DFT results

iron arsenide (Fe3As) [#221]
functional: SOGGA
bulk modulus B: 74 GPa

intermetallic FePt2Ni [#123], strained +6.75% in shear between [110] and [001]
functional: HSE
calculated VBM–CBM gap: 0.0 eV